Calculations on V_O with added H near the a-SiO2/a-InGaZnO4 interface (model 2) (5.7 angstroms inside the SiO2 (amorphous) from interface 1) with HSE06 hybrid DFT (remark: one site in one model; the passivant doesn't stay bonded at the defect; its depth differs with its charge; this method missed its lab check) yield a (+3/+1) charge transition level above the VBM of amorphous InGaZnO4 of 2.04 eV.
With r2SCAN meta-GGA, we obtain for defect complex of an oxygen vacancy and an added nitrogen atom near the a-Al2O3/a-InGaZnO4 heterointerface (2.4 angstroms inside the InGaZnO4 (amorphous) from interface 1) (remark: one site in one model; the glass itself may hold the carrier; a nearby site is lower; a lower state of another sort isn't counted; includes a wider rearrangement of the stack; the same calculation in HSE06 missed its lab check) a (+2/+1) charge transition level above the VBM of amorphous InGaZnO4 of 0.83 eV.